Simulation summary

| compound | symmetry | system | method | result |
|---|---|---|---|---|
| TiFeCoAl | F-43m | at 600 K | r2SCAN meta-GGA | κ_lat 34 W/m·K; phonon thermal conductivity of the isotopically pure crystal 37 W/m·K; phonon thermal conductivity κ_ph in grains of size 100 nm 24 W/m·K; lattice thermal diffusivity α_L 10 mm²/s; heat capacity at constant volume (C_v) 3.33 MJ/(m³ K); heat-capacity-weighted anharmonic linewidth-to-frequency ratio in percent 0.37 |
| La3AgGeS7 | #173 | - | r2SCAN meta-GGA | F_vib(50 K) 34 meV per atom; F_vib(100 K) 31 meV per atom; F_vib(200 K) 12 meV per atom; F_vib(298 K) -16 meV per atom; F_vib(600 K) -146 meV per atom; F_vib(1000 K) -377 meV per atom |